Q: What does ωB97M-V//ωB97X-D3(BJ) give for the product complex of the gas-phase ligand exchange Co(Me-amd)2 + Al(CH3)3 → Co(Me-amd)(CH3) + Al(Me-amd)(CH3)2 (quartet; Me-amd: N,N'-dimethylacetamidinate) (remark: not checked against measurements)?
A: The relative enthalpy ΔH at 298 K (isolated reactants taken as zero) is -169.8 kJ mol⁻¹.

Task: estimate the PW6B95-D3(BJ)//ωB97X-D3(BJ) result for the product complex of the gas-phase protolysis TaCp(CO)4 + N2H4 → Ta(NH2NH)(CO)4 + CpH (total electron spin 0) (remark: not checked against measurements).
Answer: relative enthalpy ΔH at 298 K (isolated reactants taken as zero) 99.1 kJ mol⁻¹

Q: What does PW6B95-D3(BJ)//ωB97X-D3(BJ) give for the reactant complex of the gas-phase protolysis PtF6 + CH3OH → Pt(CH3O)F5 + HF (triplet) (remark: not checked against measurements; strong spin-orbit coupling is left out)?
A: The relative enthalpy ΔH at 298 K (isolated reactants taken as zero) is -142.5 kJ mol⁻¹.

Task: estimate the PBE0-D3(BJ)//ωB97X-D3(BJ) result for the entrance-channel complex of the gas-phase TaH(CH3)3Cl + BH3 → TaH2(CH3)3 + BH2Cl exchange reaction (total electron spin 0) (remark: not checked against measurements).
Answer: relative enthalpy ΔH at 298 K (isolated reactants taken as zero) -197.3 kJ mol⁻¹

Q: What does ωB97M-V//ωB97X-D3(BJ) give for the reactant complex of the gas-phase ligand exchange Pt(CH3)2(cod) + AlI3 → Pt(CH3)(cod)I + Al(CH3)I2 (singlet; cod: 1,5-cyclooctadiene) (remark: not checked against measurements)?
A: The relative enthalpy ΔH at 298 K (isolated reactants taken as zero) is -94.4 kJ mol⁻¹.

Task: estimate the PBE0-D3(BJ)//ωB97X-D3(BJ) result for the reactant complex of the gas-phase protolysis TiBr4 + CH3C(O)OH → Ti(CH3C(O)O)Br3 + HBr (singlet) (remark: not checked against measurements).
Answer: relative enthalpy ΔH at 298 K (isolated reactants taken as zero) -46.0 kJ mol⁻¹

Task: estimate the PBE0-D3(BJ)//ωB97X-D3(BJ) result for the reactant complex of the gas-phase ligand exchange AlHF2 + AlH3 → AlH2F + AlH2F (total electron spin 0) (remark: not checked against measurements).
Answer: relative enthalpy ΔH at 298 K (isolated reactants taken as zero) -128.7 kJ mol⁻¹

Task: estimate the r2SCAN-D4//ωB97X-D3(BJ) result for an intermediate of the gas-phase protolysis Ru(CH2CHCH2)2(cod) + HI → Ru(CH2CHCH2)(cod)I + CH3CHCH2 (singlet, whose only reacting bonds are the old Ru-C and the new H-C; cod: 1,5-cyclooctadiene) (remark: not checked against measurements).
Answer: relative enthalpy ΔH at 298 K (isolated reactants taken as zero) 25.2 kJ mol⁻¹